Simulation summary

crystal	space group	case	method	computed energy band gap [eV]
LaNNiO	Pmmm, no. 47	-	HSE03	0.00
ordered Hf₁.₅Ti₀.₅Rh	P4mm, no. 99	-	mBEEF	0.00
Pb6SSe5	C2/m	+1% biaxial strain in the (100) plane, other dimensions held	HISS	0.91
AsBr₂SbSn₄	P2/m, no. 10	-	OFR2	0.00